Computed values

Q: What does r²SCAN give for orthorhombic BaPtGe (Pnma, orthorhombic)?
A: The DOS(EF) is 0.22 per eV per atom.

Task: estimate the r²SCAN result for TiTa8 (I4/mmm).
Answer: DOS(EF) 1.42 per eV per atom

Q: What does r²SCAN give for tetragonal Ni2IrSb (P4/mmm, tetragonal)?
A: The DOS(EF) is 0.49 per eV per atom.

Q: What does r²SCAN give for rhombohedral YPd4Ga2Al (R-3m, rhombohedral)?
A: The DOS(EF) is 0.38 per eV per atom.

Task: estimate the r²SCAN result for monoclinic V9Ir (C2/m, monoclinic).
Answer: DOS(EF) 1.15 per eV per atom

Task: estimate the r²SCAN result for SrPb (Cmcm).
Answer: DOS(EF) 0.34 per eV per atom

Q: What does r2SCAN+rVV10 give for monoclinic Mg2In3Bi4 (C2/m, monoclinic)?
A: The DOS(EF) is 0.32 per eV per atom.

Task: estimate the r2SCAN+rVV10 result for orthorhombic Ba2Pd5Sb4 (Fmmm, orthorhombic).
Answer: DOS(EF) 0.35 per eV per atom